Relaxed structures from a DFT study of the reaction SiH4* → SiH3* + H* on Ni-terminated δ-Ni2Si(100) (axes b < a < c) precovered with 5.7 CO per nm²

They can include metastable forms and reference structures, such as a clean host or a free molecule. Learned potentials proposed many of the starting structures, and made any amorphous part.

A slab (C6Ni48O6Si24), relaxed in rev-vdW-DF2 with the first 32 atoms held:
84
Lattice="10.2355 0 0 -0.551 10.2207 0 0 0 22.5" pbc="T T F"
Ni 0.311 1.679 6
Ni 7.85 4.234 6
Ni 5.154 6.789 6
Ni 2.457 9.344 6
Ni 4.737 0.949 6.646
Ni 2.041 3.504 6.646
Ni 9.58 6.059 6.646
Ni 6.883 8.614 6.646
Si 9.008 0.055 6.872
Si 6.311 2.61 6.872
Si 3.615 5.165 6.872
Si 0.918 7.72 6.872
Si 2.542 1.332 7.232
Si -0.155 3.887 7.232
Si 7.384 6.443 7.232
Si 4.687 8.998 7.232
Ni 8.507 2.226 7.459
Ni 5.81 4.782 7.459
Ni 3.114 7.337 7.459
Ni 0.417 9.892 7.459
Ni 6.777 0.401 8.104
Ni 4.081 2.956 8.104
Ni 1.384 5.511 8.104
Ni 8.923 8.067 8.104
Ni 0.762 2.154 8.508
Ni 8.3 4.709 8.508
Ni 5.604 7.264 8.508
Ni 2.907 9.819 8.508
Ni 9.268 0.329 9.154
Ni 6.571 2.884 9.154
Ni 3.874 5.439 9.154
Ni 1.178 7.994 9.154
Si 4.998 1.233 9.321
Si 2.311 3.779 9.32
Si 9.848 6.34 9.301
Si 7.149 8.898 9.301
Si 8.758 2.481 9.734
Si 3.354 7.602 9.734
Si 0.649 10.137 9.745
Si 6.042 5.026 9.795
Ni 2.765 1.567 9.907
Ni 0.103 4.152 9.895
Ni 7.631 6.703 9.893
Ni 4.939 9.269 9.895
Ni 4.485 3.383 10.515
Ni 7.243 0.938 10.678
Ni 1.895 6.005 10.678
Ni 9.394 8.563 10.664
Ni 0.247 1.601 11.081
Ni 7.87 4.157 11.08
Ni 5.075 6.805 11.081
Ni 2.383 9.276 11.08
Ni 4.675 0.882 11.53
Ni 1.979 3.437 11.529
Ni 9.531 6.005 11.497
Ni 6.833 8.561 11.498
Si 0.824 7.612 12.142
Si 8.354 10.175 12.143
Si 2.491 1.278 12.209
Si 6.213 2.508 12.21
Si -0.205 3.814 12.163
Ni 5.749 4.717 12.219
Si 3.518 5.061 12.21
Si 7.315 6.369 12.173
Si 4.617 8.943 12.163
Ni 8.482 2.181 12.633
Ni 3.069 7.31 12.633
Ni 0.37 9.843 12.596
Ni 4.01 2.881 12.859
Ni 6.671 0.279 13.002
Ni 1.27 5.397 13.002
Ni 8.81 7.945 12.986
C 0.547 10.036 14.347
C 8.705 2.374 14.379
C 3.241 7.554 14.379
C 1.002 5.237 14.746
C 8.594 7.703 14.728
C 5.989 10.207 14.745
O 8.853 2.48 15.515
O 3.331 7.716 15.514
O 0.654 10.152 15.486
O 0.815 5.128 15.875
O 8.443 7.534 15.855
O 5.901 10.003 15.873
